Calculated properties

Q: What does PBEsol ΔSCF on r²SCAN+rVV10 geometries give for a surface Ti atom (bonded to H and 8 Si, and to C and Co of the adsorbate; level with the adsorbate-free surface's top heavy atom) beside intact adsorbed CoCp2 on clean C54 TiSi2(001) surface (θ = 0.64 nm⁻²) (remark: its lab check passed, but had no case like this; the thin slab distorts; the surface is metastable, as it has a lower form; partly dissociated, with a bond stretched by over 18%)?
A: The Ti 2p3/2 chemical shift referenced to the substrate's own Ti 2p3/2 line is 0.52 eV.

Q: What does PBEsol ΔSCF on r²SCAN+rVV10 geometries give for a surface Ti atom (bonded to 5 N, and to O of the adsorbate; 0.2 Å above the adsorbate-free surface's top heavy atom) beside intact adsorbed OH on bare TiN (100) substrate (θ = 0.86 nm⁻²) (remark: its lab check passed, but had no case like this)?
A: The Ti 2p3/2 chemical shift referenced to the substrate's own Ti 2p3/2 line is 0.73 eV.